Computed values

Mg diffusion along the (11-22)[1-100] symmetric tilt grain boundary in hcp Ru; PBEsol (remark: the same calculation in r2SCAN missed its lab check); activation energy for diffusion along [1-100] (including any defect formation energy) 4.42 eV; activation energy for diffusion along [11-2-3] (including any defect formation energy) 3.85 eV; activation energy in the easiest direction minus the bulk value -1.31 eV; minimum Qgb plus segregation energy, relative to lattice diffusion -1.81 eV
hydroxylated monoclinic ZrO2(-111), with 4.5 bridging OH per nm², reaction O-Zr(NMe2)3* → O-ZrH(NMe2)2* + MeN=CH2 (β-hydride elimination; following O-H* + Zr(NMe2)4 → O-Zr(NMe2)3* + HNMe2; the grafted Zr is bonded to two O of the surface), 1.33 nm² cell; r2SCAN+rVV10; saddle-point distance R(Zr···H) of the bond formed in the reaction 1.95 Å; TS bond length of the scissile C-H bond 2.36 Å; TS bond length of the scissile Zr-N bond 2.46 Å